DFT results

Calculations on rock-salt ScO with r2SCAN+rVV10 yield a magnetic moment of 0.00 μB/atom.

With HSE, we obtain for Th2S3-type Ti2O3 [Pnma] a magnetic moment of 0.00 μB/atom.

Calculations on Ni5B2 [C2/c] with GGA-PBEsol yield a magnetic moment of 0.00 μB/atom.

Calculations on HgC3N2H6Cl2 [Fddd] with r2SCAN+rVV10 yield a magnetic moment of 0.00 μB/atom.

Calculations on BaCu4As3 [P4/mmm] with r²SCAN yield a magnetic moment of 0.00 μB/atom.

With GGA-PBEsol, we obtain for ordered Hf2Ga0.5Al0.5C [P-6m2] a magnetic moment of 0.00 μB/atom.

With r2SCAN+rVV10, we obtain for Sc2YO4 [Cmcm] a magnetic moment of 0.00 μB/atom.

Calculations on Zr3SrO [Cmcm] with r²SCAN (remark: the magnetic order is undecided) yield a magnetic moment of 0.04 μB/atom.

With r2SCAN+U, we obtain for V21Li9O40 [I-4] a magnetic moment of 0.49 μB/atom.

With HSE06+D3, we obtain for HgYCsS3 [Cmcm] a magnetic moment of 0.00 μB/atom.

With r²SCAN, we obtain for Ni3CoFe [P4/mmm] a magnetic moment of 1.40 μB/atom.

With r2SCANh, we obtain for Zn8SnGe7Te8O48 [P312] a magnetic moment of 0.00 μB/atom.

With r2SCANh, we obtain for Al3Ga28AsO48 [P1] a magnetic moment of 0.00 μB/atom.

Calculations on MoGaO3 [C2/c] with r2SCAN+U yield a magnetic moment of 0.00 μB/atom.

With r²SCAN, we obtain for ReMn2B [Cmcm] a magnetic moment of 0.00 μB/atom.

Calculations on AgPbCuTe3 [P21/m] with r2SCAN+rVV10 yield a magnetic moment of 0.00 μB/atom.